DFT results

crystal, case, functional, remark, result
a-In-Zn-O (In:Zn = 2:1) containing an O_i defect, averaged over sites, HSE06 (relaxed in HSE06) + transition-state theory with r2SCAN prefactors, a learned potential made the glass; not checked against measurements; it may sooner change its charge at most sites; a lower hop is often missed, "log10 of the lowest-barrier hop's rate per second (charge -2, the spare oxide ion moves on, at 100 °C) 0.2; log10 of the lowest-barrier hop's rate per second (charge -2, the spare oxide ion moves on, at 250 °C) 3.9; log10 of the lowest-barrier hop's rate per second (charge -2, the spare oxide ion moves on, at 400 °C) 5.9"
an O vacancy in amorphous Sn-Zn oxide (Sn:Zn = 1:2), mean over sites, DD-PBE0 + transition-state theory with r2SCAN prefactors, a learned potential made the glass; not checked against measurements, "log10 of the lowest-barrier hop's rate per second (charge +2, the vacancy moves, at 100 °C) 5.9; log10 of the lowest-barrier hop's rate per second (charge +2, the vacancy moves, at 250 °C) 7.9; log10 of the lowest-barrier hop's rate per second (charge +2, the vacancy moves, at 400 °C) 9.0"
interstitial F in amorphous In-Ga-Zn oxide (In:Ga:Zn = 3:1:2), mean over sites, HSE06 + transition-state theory with r2SCAN prefactors, a learned potential made the glass; not checked against measurements; a lower hop is often missed; one hop doesn't show how mobile it is, "log10 of the lowest-barrier hop's rate per second (charge -1, F moves to another place, at 100 °C) -0.9; log10 of the lowest-barrier hop's rate per second (charge -1, F moves to another place, at 250 °C) 3.1; log10 of the lowest-barrier hop's rate per second (charge -1, F moves to another place, at 400 °C) 5.3"
F_O in amorphous In-Ga-Zn-O (In:Ga:Zn = 1:3:2), averaged over sites, r2SCAN + transition-state theory, a learned potential made the glass; not checked against measurements; a lower hop is often missed; one hop doesn't show how mobile it is, "log10 of the lowest-barrier hop's rate per second (charge +1, F moves to another place, at 100 °C) -9.2; log10 of the lowest-barrier hop's rate per second (charge +1, F moves to another place, at 250 °C) -2.9; log10 of the lowest-barrier hop's rate per second (charge +1, F moves to another place, at 400 °C) 0.5"
V_O-2H complex in a-InZnO with In:Zn = 1:2, averaged over sites, DD-PBE0 + transition-state theory with r2SCAN prefactors, a learned potential made the glass; not checked against measurements; a larger cell would probably lower r2SCAN's barrier at some sites, "log10 of the lowest-barrier hop's rate per second (charge 0, from two H on metals to one H on metal and a hydroxyl, at 100 °C) -1.6"
a-In-W-O (In:W = 5:1) containing an H_i defect, averaged over sites, HISS + transition-state theory with r2SCAN prefactors, a learned potential made the glass; not checked against measurements; in r2SCAN it would probably ionise first at some sites, "log10 of the lowest-barrier hop's rate per second (charge -1, H moves among the metals, at 100 °C) 3.5; log10 of the lowest-barrier hop's rate per second (charge -1, H moves among the metals, at 250 °C) 6.2; log10 of the lowest-barrier hop's rate per second (charge -1, H moves among the metals, at 400 °C) 7.6"
F_O in amorphous In-Ga-Zn-O (In:Ga:Zn = 2:3:1), averaged over sites, HSE06 (relaxed in HSE06) + transition-state theory with r2SCAN prefactors, a learned potential made the glass; not checked against measurements; a lower hop is often missed; one hop doesn't show how mobile it is, "log10 of the lowest-barrier hop's rate per second (charge +1, F moves to another place, at 100 °C) -8.4; log10 of the lowest-barrier hop's rate per second (charge +1, F moves to another place, at 250 °C) -2.2; log10 of the lowest-barrier hop's rate per second (charge +1, F moves to another place, at 400 °C) 1.1"
interstitial F in amorphous Ga-Zn oxide (Ga:Zn = 1:2), mean over sites, HSE06 (relaxed in HSE06) + transition-state theory with r2SCAN prefactors, a learned potential made the glass; not checked against measurements; a lower hop is often missed; one hop doesn't show how mobile it is, "log10 of the lowest-barrier hop's rate per second (charge -1, F moves to another place, at 100 °C) 1.5; log10 of the lowest-barrier hop's rate per second (charge -1, F moves to another place, at 250 °C) 4.8; log10 of the lowest-barrier hop's rate per second (charge -1, F moves to another place, at 400 °C) 6.7"
V_O-2H complex in a-InGaO with In:Ga = 1:1, averaged over sites, DD-PBE0 + transition-state theory with r2SCAN prefactors, "a learned potential made the glass; not checked against measurements; leaves out hops that are too fast for the theory, which lowers the mean", "log10 of the lowest-barrier hop's rate per second (charge 0, H moves among the metals, at 100 °C) -3.1; log10 of the lowest-barrier hop's rate per second (charge 0, H moves among the metals, at 250 °C) 1.5; log10 of the lowest-barrier hop's rate per second (charge 0, H moves among the metals, at 400 °C) 4.1"
Cl_O in amorphous In-Ga-Zn-O (In:Ga:Zn = 1:4:1), averaged over sites, r2SCAN + transition-state theory, a learned potential made the glass; not checked against measurements; a lower hop is often missed; one hop doesn't show how mobile it is, "log10 of the lowest-barrier hop's rate per second (charge +1, Cl moves to another place, at 100 °C) -10.7; log10 of the lowest-barrier hop's rate per second (charge +1, Cl moves to another place, at 250 °C) -3.9; log10 of the lowest-barrier hop's rate per second (charge +1, Cl moves to another place, at 400 °C) -0.1"
interstitial molecular O2 in amorphous indium gallium oxide (In:Ga = 1:2), mean of void-adjacent sites, r2SCAN + transition-state theory, a learned potential made the glass; not checked against measurements; it may sooner change its charge at most sites; a lower hop is often missed; one hop doesn't show how mobile it is, "log10 of the lowest-barrier hop's rate per second (charge 0, O2 moves to another place, at 100 °C) -9.2; log10 of the lowest-barrier hop's rate per second (charge 0, O2 moves to another place, at 250 °C) -3.0; log10 of the lowest-barrier hop's rate per second (charge 0, O2 moves to another place, at 400 °C) 0.4"
O-vacancy defect in a-InGaZnO4 cooled at 270 K ps⁻¹, averaged over sites, HISS + transition-state theory with r2SCAN prefactors, a learned potential made the glass; not checked against measurements; in r2SCAN it would probably ionise first at most sites; a larger cell would probably lower r2SCAN's barrier at most sites, "log10 of the lowest-barrier hop's rate per second (charge 0, the vacancy moves, at 100 °C) -11.9; log10 of the lowest-barrier hop's rate per second (charge 0, the vacancy moves, at 250 °C) -4.5; log10 of the lowest-barrier hop's rate per second (charge 0, the vacancy moves, at 400 °C) -0.4"
O vacancy capturing one H in amorphous In-Mg-O (In:Mg = 5:1), averaged over sites, HISS + transition-state theory with r2SCAN prefactors, a learned potential made the glass; not checked against measurements; in r2SCAN it would probably ionise first at some sites, "log10 of the lowest-barrier hop's rate per second (charge +1, H moves among the metals, at 100 °C) -4.6; log10 of the lowest-barrier hop's rate per second (charge +1, H moves among the metals, at 250 °C) 0.4; log10 of the lowest-barrier hop's rate per second (charge +1, H moves among the metals, at 400 °C) 3.1"
O interstitial in 1:2:1 (In:Ga:Zn) amorphous In-Ga-Zn oxide, averaged over sites, r2SCAN + transition-state theory, a learned potential made the glass; not checked against measurements; it may sooner change its charge at most sites; a lower hop is often missed, "log10 of the lowest-barrier hop's rate per second (charge 0, the O-O bond passes to another pair of O, at 100 °C) -1.9; log10 of the lowest-barrier hop's rate per second (charge 0, the O-O bond passes to another pair of O, at 250 °C) 2.4; log10 of the lowest-barrier hop's rate per second (charge 0, the O-O bond passes to another pair of O, at 400 °C) 4.7"
O vacancy capturing one H in amorphous In-Ga-O (In:Ga = 2:1), averaged over sites, DD-PBE0 + transition-state theory with r2SCAN prefactors, a learned potential made the glass; not checked against measurements; in r2SCAN it would probably ionise first at some sites, "log10 of the lowest-barrier hop's rate per second (charge +1, H moves among the metals, at 100 °C) -9.5; log10 of the lowest-barrier hop's rate per second (charge +1, H moves among the metals, at 250 °C) -2.9; log10 of the lowest-barrier hop's rate per second (charge +1, H moves among the metals, at 400 °C) 0.7"
V_OH defect (one H inside an O vacancy) in a-In-Ga-Mg-O with In:Ga:Mg = 1:1:1, averaged over sites, HISS + transition-state theory with r2SCAN prefactors, a learned potential made the glass; not checked against measurements, "log10 of the lowest-barrier hop's rate per second (charge +1, from H on metal to a hydroxyl, at 100 °C) -3.2; log10 of the lowest-barrier hop's rate per second (charge +1, from H on metal to a hydroxyl, at 250 °C) 1.5; log10 of the lowest-barrier hop's rate per second (charge +1, from H on metal to a hydroxyl, at 400 °C) 4.1"